Computed values

Task: estimate the DFT-PBE result for Nb replacing Ti in monoclinic HfTiSi4 (P2/c, No. 13) (1/4 substitution).
Answer: lattice constant a 6.096 Å, lattice constant b 4.943 Å, lattice constant c 6.087 Å, mean distance from the doped site to its 10 nearest neighbours 2.738 Å and change in volume per atom 0.298 %

Q: What does PBE+D3(BJ) give for a two-dimensional crystal of tetragonal SnGeS4 (I41/a, No. 88) (N = 3 layers)?
A: The electron affinity is 4.74 eV.

Q: What does DFT (LDA) give for a neutral S-on-Os antisite defect in erlichmanite (osmium disulfide) (24-atom host supercell)?
A: The calculated gap between filled and empty levels is 0.000 eV.

Q: What does DFT-PBE give for rhombohedral Sc2GaAlO6 (R3, No. 146)?
A: The density is 4.466 g/cm³, the mean distance to the nearest neighbour is 1.952 Å, the lattice constant a is 5.162 Å, the lattice constant c is 13.66 Å, the mean distance from Sc to its 6 nearest neighbours is 2.131 Å and the mean distance from Ga to its 6 nearest neighbours is 2.043 Å.

Q: What does DFT-r2SCAN give for monoclinic LaYO3 (lanthanum yttrium oxide) (C2/m, No. 12)?
A: The formation energy is -3.74 eV per atom.

Task: estimate the DFT-PBEsol result for the neutral N vacancy in orthorhombic BN (boron nitride) (Cmc21, No. 36) (32-atom simulation cell, -3% equibiaxial strain parallel to (10-10)).
Answer: mean outward shift of the defect site's first shell of neighbours -0.018 Å and largest shift of a host atom 0.123 Å

Q: What does DFT-PBEsol give for cubic Mo (molybdenum) (Im-3m, No. 229)?
A: The density of states within about 0.2 eV of the Fermi level is 0.624 states/eV per atom and the mean Fermi velocity is 7.861 10⁵ m/s.

Q: What does DFT (LDA) give for orthorhombic In2GaP3 (Cmc21, No. 36)?
A: The bulk modulus is 77 GPa.

Q: What does MACE-MPA-0 (machine-learned potential) give for orthorhombic Ni2SiGe (Pmc21, No. 26)?
A: The formation energy is -0.39 eV per atom.

Q: What does DFT-PBE give for orthorhombic PtAuSn8 (C222, No. 21)?
A: The formation energy is -0.17 eV per atom.

Q: What does DFT-PBE give for the (1 0 0) tetragonal TaNbTe8 surface (P422, No. 89) (slab thickness = 6.5 Å)?
A: The work function is 4.55 eV.

Task: estimate the PET-OMat-S (machine-learned potential) result for orthorhombic RuCo3Ni2 (Pmmm, No. 47).
Answer: lowest optical phonon at the zone centre (negative if imaginary) 92.76 cm⁻¹